Ni1 Pd2 Ti2 (Cm); DFT (PBEsol); volume per atom: 14 Å³ per atom
Al4 Nb1 Ta3 V4 (Pmm2); DFT (PBEsol); bulk modulus K: 180 GPa
In1 Li1 Sc2 (Cmcm); PET-OMAD-S (machine-learned potential); bulk modulus K: 54 GPa
Ba1 Bi10 Sr1 (C2/m), shear strain of +6.75% between the [010] and [100] directions; HISS (remark: doubtful: it relaxed to a cell whose proportions differ from the given one's by over 8%); calculated bandgap: 0.0 eV
CuPt-type PtAg; r2SCAN+rVV10; electronic DOS in a window of about ±0.2 eV centered on the Fermi energy: 0.370 states/eV per atom; average band velocity magnitude at E_F: 9.156 10⁵ m/s
B2 Mn3 Pd1 (Fmm2); optB86b-vdW; electronic DOS in a window of about ±0.2 eV centered on the Fermi energy: 0.812 states/eV per atom; near-E_F spin polarization: 9.16 %; highest spin moment of any atom: 2.725 Bohr magnetons
Cu1 Ga1 La1 Ni1 (R3m); r2SCAN meta-GGA; a-axis length: 4.219 Å; unit-cell parameter c: 14.73 Å; mass density: 7.259 g/cm^3; avg. NN distance r_NN: 2.550 Å
BaPdF6 (Fm-3m); HSE12s (remark: without LO-TO splitting); maximum zone-center phonon frequency (no LO-TO splitting): 642 cm⁻¹